Q: What does r2SCAN give for V_Zn (q = 0) in SnZnCs2Te4 (I-42m, no. 121)?
A: The change of the net moment by a vacancy is 0.00 μB.

Task: estimate the r2SCAN result for CuCaN (P42/mmc, no. 131).
Answer: bulk modulus 103 GPa

Task: estimate the HSE06 result for indium gallium zinc oxide (ZnInGaO4) (Cm, no. 8).
Answer: computed least direct gap 3.29 eV and computed band gap with spin-orbit coupling 2.99 eV
Experiment gives ZnInGaO4 (R-3m) a band gap of 3.5 eV (single crystal).

Q: What does DD-RSH-CAM with spin-orbit coupling give for wurtzite-stannite Cu2CdGeS4 (Pmn21)?
A: The computed excess of the least direct gap over the band gap by DD-RSH-CAM is 0.00 eV.

Task: estimate the r2SCAN+rVV10 result for Zn2TeS (Pna21).
Answer: volume 23.4 Å³ per atom

Q: What does HSE06+D3 give for Ag2In2Te3S (C2)?
A: The computed least direct gap is 1.18 eV, the computed band gap with spin-orbit coupling is 1.02 eV, the density is 5.98 g/cm³ and the energy above competing phases is 25 meV/atom.

Q: What does r2SCAN+rVV10 give for Sc2Sr3O6 (R-3c, no. 167)?
A: The density is 4.81 g/cm³, the energy above competing phases is 26 meV/atom and the cohesive energy is 6.29 eV/atom.

Q: What does r2SCAN give for Ba3YB3O9 (R-3, no. 148)?
A: The electron self-trapping energy is 0.80 eV and the depth of the self-trapped electron's level is 2.72 eV.

Task: estimate the r2SCAN, harmonic result for Ba2SnTe3 (C2/c).
Answer: lowest optical phonon at Γ (negative if imaginary) by r2SCAN -23 cm⁻¹, highest phonon at Γ without the LO shift by r2SCAN 121 cm⁻¹, lowest phonon among the waves that double the cell (negative if imaginary) by r2SCAN -25 cm⁻¹, most imaginary phonon (negative, or 0 if there is none) by r2SCAN -25 cm⁻¹ and top of the phonon spectrum by r2SCAN 145 cm⁻¹

Task: estimate the r2SCAN+rVV10 result for the (001) surface plane of Bi3GeSe6 (Cmc21, no. 36).
Answer: surface energy 0.29 J/m²

Q: What does r2SCAN give for CaCrO4 (I41/amd)?
A: The shear modulus is 31 GPa and the Young's modulus is 82 GPa.

Q: What does r2SCAN+rVV10 give for Sb2AsS2 (C2/m, no. 12)?
A: The computed least direct gap is 0.55 eV.

Task: estimate the r2SCAN+rVV10 result for Zn7RuSm16Sb32 (I-42m, no. 121).
Answer: density 7.66 g/cm³, energy above competing phases 30 meV/atom and states at Fermi level 0.31 per eV per atom

Q: What does derived from a search for surface states (r2SCAN) give for VTaO5 (Pnma, no. 62)?
A: The share of the crystal's semilocal gap that the face keeps is 90 %.

Q: What does r2SCAN give for GaNi6Cr (P4/mmm, no. 123)?
A: The bulk modulus is 201 GPa.

Q: What does PBEsol give for TaW2B4 (Immm)?
A: The volume is 9.7 Å³ per atom.